DFT results

r2SCAN ΔSCF gives an added N atom (bonded to 2 W at 1.94 to 2.08 Å and 1 Hf at 2.14 Å; 1.3 Å outside the electrode's outer plane that the polarization points away from) at N on O's site (1.3 Å outside the electrode's outer plane that the polarization points away from) in a stack of o-phase Hf₀.₅Zr₀.₅O₂ with W(001) top and bottom electrodes and 6.0 added O per nm² (remark: atoms' shifts narrowly missed their lab check; one small model of the interface; the stack has a lower, rebuilt form; the oxide's binding energies are probably too high) a N 1s BE (vs. EF, calibrated to one measured line) of 396.06 eV.
PBEsol on HSE06 geometries predicts that a pair made of Zr incorporated on the Al sublattice and Sc incorporated on the Al sublattice in aluminium nitride (charge 0, spin 1/2, about C1 symmetry, nucleus: N with 2 Al at 1.83 to 1.84 Å, 1 Zr at 2.04 Å and 1 Sc at 2.06 Å, 2.04 Å from the atom with the most spin) has an isotropic ¹⁴N hfcc of -1.08 MHz, a ¹⁴N anisotropic hyperfine constant b (A∥ = a + 2b) of 1.71 MHz, a ¹⁴N nuclear quadrupole coupling constant of 0.84 MHz and a site spin magnetisation (Voronoi-cell integration) of 0.053 electrons.